First-principles data

[rev-vdW-DF2//r2SCAN+rVV10] HCl-treated ZnO(10-10) (wurtzite, bare before treatment, 3.0 molecules adsorbed per nm²), 1.34 nm² supercell: ΔV_vac relative to the unmodified surface, referenced to the bulk-like potential in the slab interior = 0.65 eV
[RPBE//r2SCAN+rVV10] rearranged NH2/NH-terminated amorphous Si3N4 after replacement of 0.9 NH2/nm² with Br, 1.16 nm² supercell (remark: one patch of a glass that a learned potential made): ΔV_vac relative to the unmodified surface, referenced to the bulk-like potential in the slab interior = 0.34 eV